Relaxed structures from a DFT study of Ba on C's site in SiC (P63mc); 4H polytype, hexagonal (h) C site

They can include metastable forms, forms that only their symmetry keeps from distorting, and reference structures, such as a clean host or a free molecule. Many lattices were held, and may come from another functional.

A supercell with the defect (1 Ba, 35 C and 36 Si atoms, charge +2, net moment 2 μB), relaxed in r2SCAN:
72
Lattice="9.228 0 0 4.614 7.9917 0 0 0 10.0714" pbc="T T T"
Si 4.615 2.656 0.005
Si 6.159 5.332 0.005
Si 12.298 5.332 0.006
Si 9.23 1.775 1.628
C 1.575 2.684 1.865
C 4.615 2.661 1.882
C 7.656 2.684 1.865
C 6.154 5.328 1.882
C 9.229 5.328 1.884
C 12.303 5.329 1.883
C 4.615 7.95 1.865
C 7.692 7.991 1.884
C 10.766 7.991 1.884
Si 3.089 1.77 2.493
Si 6.142 1.77 2.493
Si 4.615 4.44 2.488
Si 7.69 4.452 2.493
Si 10.767 4.451 2.493
Si 6.164 7.097 2.493
Si 9.229 7.103 2.512
Si 12.295 7.097 2.493
Ba 9.222 1.779 4.349
C 3.083 1.743 4.386
C 6.153 1.745 4.387
C 4.614 4.44 4.363
C 7.717 4.456 4.388
C 10.74 4.453 4.388
C 6.183 7.116 4.386
C 9.23 7.103 4.403
C 12.279 7.119 4.389
Si 4.614 2.683 5.049
Si 6.136 5.319 5.05
Si 9.229 5.346 5.049
Si 7.708 7.982 5.047
Si 10.751 7.982 5.049
Si 3.098 5.315 5.054
Si 2.205 3.048 5.326
Si 7.02 3.051 5.329
Si 4.615 7.223 5.326
C 9.229 5.336 6.916
C 7.698 7.987 6.915
C 10.759 7.988 6.916
C 9.228 0.01 6.974
C 4.614 2.647 6.951
C 7.702 2.657 6.969
C 10.758 2.659 6.973
C 6.167 5.336 6.952
C 12.29 5.337 6.951
Si 1.565 0.872 7.555
Si 4.614 0.88 7.568
Si 7.664 0.872 7.556
Si 3.109 3.57 7.6
Si 6.12 3.571 7.599
Si 9.229 3.582 7.556
Si 4.615 6.179 7.6
Si 7.697 6.22 7.568
Si 10.76 6.22 7.569
C 1.559 0.876 9.425
C 7.67 0.876 9.425
C 9.229 3.575 9.425
C 4.615 0.886 9.45
C 3.098 3.564 9.459
C 6.133 3.564 9.458
C 4.614 6.191 9.459
C 7.692 6.217 9.45
C 10.765 6.217 9.451
Si 1.558 2.675 10.002
Si 7.672 2.675 10.003
Si 4.615 7.97 10.002
Si 9.229 5.338 10.066
Si 7.7 7.987 10.066
Si 10.758 7.986 10.066

A supercell with the defect (1 Ba, 127 C and 128 Si atoms, charge +2, net moment 2 μB), relaxed in r2SCAN:
256
Lattice="12.304 0 0 6.152 10.6556 0 0 0 20.1428" pbc="T T T"
Si 12.303 1.774 1.627
C 3.077 -0.001 1.879
C 6.152 0 1.883
C 1.575 2.685 1.863
C 4.617 2.667 1.876
C 7.685 2.667 1.875
C 10.727 2.686 1.863
C 3.08 5.328 1.876
C 6.152 5.327 1.862
C 9.223 5.328 1.876
C 12.304 5.329 1.879
C 4.614 7.986 1.875
C 7.688 7.986 1.875
C 10.765 7.991 1.883
C 13.842 7.991 1.883
C 6.151 10.609 1.863
C 15.378 10.654 1.878
Si 3.095 1.773 2.492
Si 6.152 1.775 2.504
Si 9.209 1.773 2.491
Si 4.623 4.445 2.499
Si 7.682 4.444 2.498
Si 10.761 4.457 2.491
Si 13.849 4.458 2.492
Si 6.152 7.094 2.498
Si 9.23 7.105 2.504
Si 12.305 7.109 2.511
Si 15.379 7.104 2.504
Si 7.702 9.754 2.49
Si 10.771 9.766 2.511
Si 13.838 9.765 2.511
Si 16.906 9.753 2.49
C 3.102 1.752 4.394
C 6.153 1.769 4.403
C 9.203 1.751 4.39
Ba 12.317 1.788 4.381
C 4.632 4.45 4.398
C 7.674 4.448 4.395
C 10.781 4.47 4.394
C 13.833 4.473 4.395
C 6.152 7.086 4.395
C 9.238 7.109 4.402
C 12.306 7.106 4.409
C 15.374 7.109 4.403
C 7.724 9.766 4.393
C 10.769 9.768 4.409
C 13.842 9.768 4.409
C 16.885 9.76 4.39
Si 7.642 2.678 5.049
Si 6.153 5.328 5.041
Si 4.603 7.943 5.049
Si 10.771 7.995 5.041
Si 13.838 7.994 5.041
Si 12.305 10.651 5.041
Si 4.666 2.678 5.051
Si 3.115 5.365 5.051
Si 9.19 5.361 5.053
Si 12.306 5.351 5.057
Si 7.7 7.943 5.052
Si 9.249 10.646 5.056
Si 15.361 10.645 5.054
Si 2.241 3.069 5.337
Si 10.07 3.064 5.335
Si 6.151 9.855 5.334
C 9.226 -0.001 6.929
C 4.634 2.658 6.944
C 7.673 2.658 6.942
C 6.153 5.328 6.932
C 9.227 5.35 6.946
C 12.305 5.333 6.931
C 15.384 5.349 6.944
C 7.708 7.98 6.946
C 10.77 7.994 6.924
C 13.84 7.994 6.924
C 16.904 7.98 6.942
C 9.233 10.654 6.931
C 12.305 10.652 6.924
C 0.004 0.007 6.977
C 10.774 2.665 6.977
C 13.838 2.663 6.975
Si 1.559 0.877 7.584
Si 4.627 0.884 7.573
Si 7.678 0.884 7.573
Si 10.748 0.878 7.583
Si 3.12 3.577 7.61
Si 6.152 3.554 7.584
Si 9.186 3.578 7.608
Si 12.305 3.576 7.585
Si 4.616 6.214 7.584
Si 7.688 6.215 7.585
Si 10.764 6.228 7.575
Si 13.845 6.228 7.573
Si 6.153 8.831 7.608
Si 9.238 8.872 7.575
Si 12.304 8.879 7.562
Si 15.37 8.872 7.573
C 12.302 8.878 9.45
C 1.538 0.886 9.459
C 4.613 0.886 9.456
C 7.688 0.886 9.456
C 10.763 0.886 9.457
C 3.082 3.555 9.478
C 6.15 3.554 9.465
C 9.218 3.555 9.478
C 12.303 3.553 9.459
C 4.615 6.212 9.465
C 7.686 6.213 9.465
C 10.765 6.215 9.458
C 13.841 6.215 9.457
C 6.15 8.868 9.478
C 9.227 8.878 9.458
C 15.378 8.878 9.456
Si 1.539 2.664 10.088
Si 4.62 2.661 10.094
Si 7.683 2.661 10.094
Si 10.764 2.664 10.087
Si 6.151 5.327 10.096
Si 9.227 5.333 10.094
Si 12.304 5.332 10.087
Si 15.38 5.334 10.094
Si 7.694 7.987 10.094
Si 10.768 7.992 10.083
Si 13.839 7.993 10.083
Si 16.912 7.987 10.094
Si 6.152 10.653 10.087
Si 9.232 10.653 10.087
Si 12.304 10.652 10.083
Si 15.376 10.653 10.086
C 0 0 11.964
C 3.077 0 11.964
C 6.152 -0.001 11.962
C 9.228 0 11.964
C 1.538 2.664 11.964
C 4.616 2.663 11.969
C 7.688 2.663 11.969
C 10.766 2.664 11.964
C 3.076 5.33 11.969
C 6.152 5.328 11.971
C 9.228 5.33 11.969
C 12.304 5.329 11.964
C 7.692 7.991 11.969
C 10.767 7.992 11.962
C 13.842 7.992 11.962
C 16.916 7.991 11.969
Si 3.078 1.776 12.594
Si 6.153 1.774 12.597
Si 9.228 1.776 12.594
Si 12.305 1.777 12.594
Si 4.615 4.441 12.598
Si 7.691 4.441 12.598
Si 10.767 4.442 12.594
Si 13.843 4.442 12.594
Si 6.153 7.104 12.598
Si 9.232 7.106 12.597
Si 12.305 7.106 12.593
Si 15.378 7.106 12.597
Si 7.692 9.768 12.594
Si 10.769 9.768 12.593
Si 13.842 9.768 12.593
Si 16.918 9.768 12.594
C 3.079 1.777 14.482
C 6.154 1.775 14.483
C 9.23 1.777 14.481
C 12.306 1.778 14.481
C 4.616 4.441 14.485
C 7.693 4.441 14.485
C 10.769 4.442 14.482
C 13.844 4.442 14.482
C 6.154 7.106 14.485
C 9.232 7.107 14.483
C 12.306 7.108 14.481
C 15.38 7.107 14.483
C 7.693 9.769 14.481
C 10.77 9.768 14.481
C 13.842 9.768 14.481
C 16.919 9.769 14.481
Si 0.001 0 15.097
Si 3.08 -0.001 15.097
Si 6.153 -0.001 15.103
Si 9.226 -0.001 15.097
Si 1.54 2.665 15.097
Si 4.616 2.663 15.1
Si 7.69 2.663 15.1
Si 10.766 2.665 15.097
Si 3.077 5.33 15.1
Si 6.153 5.329 15.103
Si 9.23 5.33 15.1
Si 12.305 5.332 15.097
Si 4.613 7.992 15.1
Si 7.693 7.992 15.1
Si 10.768 7.993 15.103
Si 13.842 7.993 15.103
C 1.541 2.665 16.984
C 4.617 2.662 16.985
C 7.688 2.662 16.985
C 10.764 2.666 16.984
C 6.152 5.328 16.99
C 9.229 5.331 16.985
C 12.304 5.334 16.982
C 15.38 5.331 16.985
C 7.693 7.99 16.985
C 10.768 7.993 16.991
C 13.841 7.993 16.991
C 16.915 7.99 16.985
C 6.152 10.653 16.984
C 9.234 10.652 16.982
C 12.304 10.654 16.991
C 15.375 10.653 16.981
Si 1.545 0.883 17.591
Si 4.615 0.886 17.612
Si 7.688 0.886 17.612
Si 10.758 0.883 17.591
Si 3.084 3.556 17.599
Si 6.151 3.551 17.61
Si 9.219 3.556 17.598
Si 12.304 3.56 17.591
Si 4.613 6.215 17.61
Si 7.69 6.215 17.611
Si 10.765 6.217 17.612
Si 13.842 6.217 17.612
Si 6.151 8.869 17.598
Si 9.229 8.878 17.612
Si 12.303 8.879 17.617
Si 15.378 8.878 17.612
C 1.555 0.875 19.484
C 4.615 0.886 19.511
C 7.685 0.886 19.511
C 10.745 0.875 19.484
C 3.093 3.56 19.491
C 6.15 3.55 19.506
C 9.207 3.56 19.49
C 12.302 3.572 19.484
C 4.612 6.213 19.506
C 7.688 6.214 19.507
C 10.762 6.216 19.511
C 13.842 6.216 19.511
C 6.149 8.856 19.49
C 9.227 8.875 19.511
C 12.302 8.878 19.515
C 15.377 8.875 19.511
Si 1.558 2.675 20.055
Si 4.619 2.663 20.122
Si 7.682 2.663 20.121
Si 10.743 2.676 20.055
Si 3.079 5.332 20.122
Si 6.151 5.327 20.118
Si 9.224 5.331 20.122
Si 12.303 5.339 20.119
Si 4.61 7.985 20.121
Si 7.692 7.985 20.122
Si 10.766 7.991 20.131
Si 13.84 7.991 20.131
Si 6.151 10.629 20.055
Si 9.237 10.649 20.119
Si 15.369 10.649 20.119
Si 12.303 10.654 20.131

A supercell with the defect (1 Ba, 35 C and 36 Si atoms, charge +2, net moment 2 μB), relaxed in HSE06 with r2SCAN's correction to the forces for the k-mesh:
72
Lattice="9.2062 0 0 4.6031 7.9728 0 0 0 10.0483" pbc="T T T"
Si 4.601 2.647 0.005
Si 6.142 5.317 0.004
Si 12.265 5.317 0.006
Si 9.211 1.773 1.623
C 1.571 2.677 1.859
C 4.604 2.655 1.878
C 7.638 2.677 1.859
C 6.14 5.315 1.878
C 9.207 5.316 1.878
C 12.273 5.316 1.879
C 4.604 7.932 1.859
C 7.675 7.971 1.878
C 10.741 7.972 1.878
Si 3.083 1.767 2.486
Si 6.131 1.768 2.486
Si 4.607 4.431 2.482
Si 7.675 4.443 2.486
Si 10.744 4.442 2.486
Si 6.152 7.083 2.485
Si 9.21 7.089 2.505
Si 12.269 7.083 2.486
Ba 9.207 1.782 4.336
C 3.079 1.746 4.374
C 6.147 1.749 4.376
C 4.609 4.436 4.354
C 10.719 4.447 4.376
C 7.707 4.451 4.376
C 6.175 7.108 4.373
C 9.215 7.093 4.391
C 12.258 7.112 4.377
Si 4.605 2.677 5.032
Si 3.09 5.308 5.036
Si 6.128 5.312 5.032
Si 9.211 5.337 5.036
Si 7.693 7.967 5.034
Si 10.729 7.968 5.036
Si 2.2 3.043 5.314
Si 7.009 3.047 5.316
Si 4.608 7.212 5.313
C 4.604 2.642 6.929
C 6.152 5.323 6.931
C 9.208 5.324 6.9
C 12.262 5.324 6.929
C 7.681 7.969 6.898
C 10.734 7.969 6.9
C 9.207 0.01 6.957
C 7.684 2.652 6.953
C 10.733 2.653 6.958
Si 1.56 0.868 7.539
Si 4.601 0.877 7.548
Si 7.644 0.868 7.539
Si 9.205 3.573 7.539
Si 7.676 6.203 7.548
Si 10.733 6.203 7.549
Si 3.1 3.56 7.582
Si 6.102 3.561 7.583
Si 4.602 6.161 7.583
C 1.548 0.87 9.404
C 4.598 0.879 9.427
C 7.647 0.87 9.405
C 3.086 3.552 9.436
C 6.11 3.551 9.436
C 9.201 3.561 9.405
C 4.596 6.17 9.437
C 7.667 6.197 9.427
C 10.733 6.197 9.428
Si 1.554 2.668 9.976
Si 7.648 2.668 9.977
Si 9.203 5.324 10.042
Si 4.6 7.946 9.976
Si 7.678 7.966 10.041
Si 10.729 7.966 10.042

A supercell with the defect (1 Ba, 35 C and 36 Si atoms, charge +2, net moment 2 μB), relaxed in PBEsol with r2SCAN's correction to the forces for the k-mesh:
72
Lattice="9.2371 0 0 4.6185 7.9995 0 0 0 10.0796" pbc="T T T"
Si 4.613 2.656 0.005
Si 6.161 5.336 0.005
Si 12.302 5.337 0.006
Si 9.242 1.778 1.638
C 1.577 2.686 1.866
C 4.618 2.663 1.884
C 7.663 2.686 1.865
C 6.16 5.334 1.884
C 9.239 5.333 1.882
C 12.315 5.333 1.886
C 4.62 7.956 1.866
C 7.702 7.996 1.882
C 10.777 7.997 1.882
Si 3.092 1.77 2.494
Si 6.152 1.772 2.492
Si 4.622 4.445 2.49
Si 7.702 4.457 2.492
Si 10.78 4.456 2.495
Si 6.174 7.108 2.494
Si 9.242 7.111 2.512
Si 12.31 7.106 2.495
C 3.088 1.742 4.387
C 6.168 1.75 4.386
Ba 9.233 1.79 4.37
C 4.621 4.453 4.368
C 7.735 4.465 4.386
C 10.756 4.458 4.392
C 6.202 7.136 4.387
C 9.249 7.114 4.404
C 12.302 7.137 4.392
Si 4.62 2.683 5.046
Si 3.097 5.328 5.047
Si 6.149 5.332 5.046
Si 9.243 5.354 5.054
Si 7.723 7.991 5.052
Si 10.766 7.992 5.054
Si 2.213 3.048 5.33
Si 7.021 3.063 5.332
Si 4.63 7.234 5.33
C 9.238 5.342 6.922
C 12.302 5.341 6.948
C 7.708 7.994 6.921
C 10.77 7.995 6.922
C 9.241 0.013 6.975
C 4.619 2.65 6.953
C 7.707 2.661 6.971
C 10.767 2.657 6.975
C 6.172 5.341 6.953
Si 1.567 0.869 7.562
Si 4.617 0.88 7.571
Si 7.669 0.871 7.56
Si 3.111 3.571 7.603
Si 6.12 3.574 7.607
Si 9.235 3.583 7.56
Si 4.617 6.181 7.603
Si 7.701 6.223 7.571
Si 10.769 6.223 7.572
C 1.551 0.873 9.436
C 7.673 0.874 9.434
C 9.23 3.57 9.434
C 4.612 0.883 9.456
C 3.094 3.566 9.466
C 6.127 3.564 9.467
C 4.608 6.19 9.466
C 7.691 6.216 9.456
C 10.767 6.218 9.456
Si 1.558 2.677 10.008
Si 7.671 2.677 10.008
Si 4.615 7.972 10.008
Si 9.233 5.341 10.072
Si 7.703 7.992 10.072
Si 10.764 7.992 10.072
